Computed values

[revTPSS] Si5Ge3 (P1) (remark: doubtful: it includes the strain energy of another functional's geometry): mixing energy relative to Si and Ge in the Ia3̄ structure = 24.23 meV/atom